Task: estimate the transition-state theory on HSE06-D3(BJ)//r2SCAN+rVV10 result for the reaction [C5H9O2]* + MoO2Cl2 → Cl* + [C5H9O2]MoO2Cl at a full inhibitor layer of pivalic acid (bound by tBuCOOH + NH2* → C5H9O2* + NH3; 3.4 per nm²) on amorphous Si3N4 with 4.3 NH2 and 4.3 NH per 100 Å² of surface (in-plane cell area 1.16 nm², pressure of the gas 10 Pa) (remark: not checked against measurements; a higher saddle may lie on the way; an unconfirmed saddle; its edge-sharing tetrahedra may be unusually reactive; one patch of a glass that a learned potential made; the slab has a lower form; with estimated vibrations).
Answer: Arrhenius activation energy of the reaction from the adsorbed state (400 °C) 2.35 eV, log10 of the rate constant of the reaction from the adsorbed state in s⁻¹ (400 °C) -5.2 and log10 of the reaction probability per collision (400 °C) -19.7

Q: What does transition-state theory on HSE06-D3(BJ)//r2SCAN+rVV10 give for the reaction Mo(NtBu)2(NMe2)* + H2 → MoH(NtBu)2* + HNMe2 on methylated amorphous SiO2 (a model of SiOCH), with 2.8 Si-CH3 and 1.4 OH per nm², carrying the product of O-H* + Mo(NtBu)2(NMe2)2 → O-Mo(NtBu)2(NMe2)* + HNMe2 (in-plane cell area 1.45 nm², pressure of the gas 10 Pa) (remark: not checked against measurements; one patch of a glass that a learned potential made; the reference surface relaxed to a lower form; the slab may have a lower form)?
A: The Arrhenius activation energy of the reaction from the adsorbed state (250 °C) is 1.31 eV, the log10 of the rate constant of the reaction from the adsorbed state in s⁻¹ (250 °C) is -2.1, the log10 of the reverse rate constant in s⁻¹ (250 °C) is -1.1, the Arrhenius activation energy of desorption of the gaseous product (250 °C) is 0.93 eV, the log10 of the rate constant of desorption of the gaseous product in s⁻¹ (250 °C) is 8.6 and the log10 of the reaction probability per collision (250 °C) is -15.1.

Task: estimate the transition-state theory on optB88-vdW//r2SCAN+rVV10 result for the reaction O-H* + SiMe3(NEt2) → O-SiMe3* + HNEt2 (SiMe3(NEt2) = (diethylamino)trimethylsilane) on a-HfO2 with an OH site density of 6.7 sites/nm² (in-plane cell area 1.19 nm², pressure of the gas 10 Pa) (remark: r2SCAN+rVV10 missed its lab check on sticking probabilities; one patch of a glass that a learned potential made; the saddle covers only part of the step).
Answer: Arrhenius activation energy of the reaction from the adsorbed state (250 °C) 0.84 eV, log10 of the rate constant of the reaction from the adsorbed state in s⁻¹ (250 °C) 2.8, log10 of the reverse rate constant in s⁻¹ (250 °C) -1.1 and log10 of the reaction probability per collision (250 °C) -5.8

Q: What does transition-state theory on optB88-vdW//r2SCAN+rVV10 give for the reaction Hf(MeCp)2Me(OMe) → C14H19HfO* + H* (by C-H scission; Hf(MeCp)2Me(OMe) = methoxo(methyl)bis(methylcyclopentadienyl)hafnium) at a full inhibitor layer of butanal (bound by butanal → C4H7O* + ½ H2; 4.0 per nm²) on pristine W(110) (in-plane cell area 1.48 nm², pressure of the gas 10 Pa) (remark: not checked against measurements; with estimated vibrations)?
A: The Arrhenius activation energy of the reaction from the adsorbed state (250 °C) is 1.76 eV, the log10 of the rate constant of the reaction from the adsorbed state in s⁻¹ (250 °C) is -6.3 and the log10 of the reaction probability per collision (250 °C) is -17.0.

Task: estimate the transition-state theory on ωB97M-V//r2SCAN+rVV10 result for the reaction [C2H5O]* + Hf(NMe2)4 → NMe2* + [C2H5O]Hf(NMe2)3 (Hf(NMe2)4 = tetrakis(dimethylamido)hafnium) at a full inhibitor layer of ethanol (bound by EtOH + OH* → C2H5O* + H2O; 5.4 per nm²), less one molecule per cell, on a-Al2O3 with an OH site density of 7.2 sites/nm² (in-plane cell area 1.11 nm², pressure of the gas 10 Pa) (remark: not checked against measurements; from a constrained structure, not a true saddle; one patch of a glass that a learned potential made; the slab has a lower form; with estimated vibrations).
Answer: Arrhenius activation energy of the reaction from the adsorbed state (250 °C) 1.11 eV, log10 of the rate constant of the reaction from the adsorbed state in s⁻¹ (250 °C) -0.7, log10 of the reverse rate constant in s⁻¹ (250 °C) 4.8 and log10 of the reaction probability per collision (250 °C) -11.4

Task: estimate the transition-state theory on optB88-vdW//r2SCAN+rVV10 result for the reaction Ru(EtCp)2 → C14H17Ru* + H* (by C-H scission; Ru(EtCp)2 = bis(ethylcyclopentadienyl)ruthenium) at a full inhibitor layer of 1,2,4-triazole (bound by triazole → C2H3N3*; 3.8 per nm²), less one molecule per cell, on pristine Ru(0001) (in-plane cell area 1.57 nm², pressure of the gas 10 Pa) (remark: not checked against measurements; with estimated vibrations).
Answer: Arrhenius activation energy of the reaction from the adsorbed state (250 °C) 0.53 eV, log10 of the rate constant of the reaction from the adsorbed state in s⁻¹ (250 °C) 7.7, log10 of the reverse rate constant in s⁻¹ (250 °C) 6.8 and log10 of the reaction probability per collision (250 °C) -0.3